crystal, system, functional, remark, ΔBE(In 3d) relative to the In mean in the defect-free film [eV]
non-crystalline InGaZnO₄ formed by cooling at 3 kelvin per picosecond, "In atom (neighbours O at 2.04, 2.16, 2.19, 2.23, 2.24 and 2.63 Å; nearest metal In at 3.22 Å; 2.28 Å from the defect) at interstitial H (charge +1; as a hydroxyl; nearest metals In at 2.3 Å, Zn at 2.4 Å, Zn at 2.4 Å, Ga at 2.7 Å and In at 2.8 Å)", LAK ΔSCF on r²SCAN geometries, "not checked against measurements; a learned potential made the glass; includes a lasting rearrangement of the glass; without the cell's charged background, about 0.2 eV higher per unit of positive charge", -0.02